Simulation summary

La6CoPd2Pt (P21/c) by DFT (r2SCAN) -> net magnetization 0.00 μ_B/atom
Sc2Co2Sn (C2/c) by DFT (r2SCAN) -> principal component of the electric field gradient at the scandium site 2.05 ×10²¹ V/m², scandium electric field gradient (EFG) asymmetry parameter 0.81, Sc NQCC (absolute value) 10.9 MHz, maximum scandium nuclear quadrupole resonance (NQR) frequency 2.17 MHz, principal component of the electric field gradient at the cobalt site 2.55 ×10²¹ V/m², cobalt electric field gradient (EFG) asymmetry parameter 0.89
CaSc2Po4 (P2/m) by r2SCAN+rVV10 -> heat of formation -1.24 eV per atom
Ba2Ag5Ga4 (Fmmm) by DFT (r2SCAN) -> CIELAB lightness L* 81, redness (a*) 3, color parameter b* 3, chroma C* 4
K2SmP2S7 (C2) by r2SCAN+rVV10 -> 3p orbital population per K atom (occupied states) 6.0, band center ε_3p − E_VBM of occupied K states -13.06 eV, 5d orbital population per Sm atom (occupied states) 1.8, 3p orbital population per P atom (occupied states) 2.9, 3p orbital population per S atom (occupied states) 4.7, band center ε_3p − E_VBM of occupied S states -2.19 eV
YPuNBr3 (C2/m) by r2SCAN+rVV10 shifted to the HSE06 gap -> long-wavelength index of refraction 2.10, optical dielectric constant 4.41, refractive index at a wavelength of 589 nm 2.21, zero-frequency electronic birefringence Δn(0) 0.110, birefringence at a wavelength of 589 nm 0.223, photon energy at which the direct absorption coefficient reaches 1 μm⁻¹ 2.39 eV
YNiZnGe2 (I-4m2) by DFT (r2SCAN) -> visible light transmittance of a 10 nm film 30 %, width of the energy range where the principal components of Re ε differ in sign 0.07 eV, average interband ε₂ between 800 and 2500 nm 29
V4RuIr5 (P4/mmm) by DFT (r2SCAN) -> average interband ε₂ between 800 and 2500 nm 49